DFT results

Crystal	Space group	System	Method	Result
AgCuAl2	P-6m2	-	DFT-PBEsol	wavenumber of the lowest-lying optical phonon at the Brillouin zone centre (negative if imaginary) 73.08 cm⁻¹
thortveitite-type As2Cd2O7(110)	-	thickness t = 10.9 Å	PBE+D3	IP 7.30 eV
Cd4MgO6Zn	Cm, monoclinic	-	DFT-PBEsol	energy relative to the composition-weighted average of MgZn5O6 and MgCd5O6 in their P31m forms -4.145 meV/atom
HfZr3S8	P1	neutral F interstitial, 24-atom cell	DFT-r2SCAN	cell spin magnetic moment 1 Bohr magnetons; highest spin magnetic moment among all atomic sites 0.214 Bohr magnetons